DFT results

crystal	space group	theory	effective mass of electrons [m0]
Ag4SiS4	C2, #5	r2SCAN	0.31